Computed values

Q: What does LAK on r²SCAN geometries give for an O atom (bonded to 1 In, 1 Ga and 2 Zn at 1.97 to 2.21 Å) in glassy InGaZnO4 (undefected host, quenched structure no. 6) (remark: such values missed their lab check; a learned potential made the glass)?
A: The oxygen-17 quadrupolar coupling C_Q is 1.40 MHz.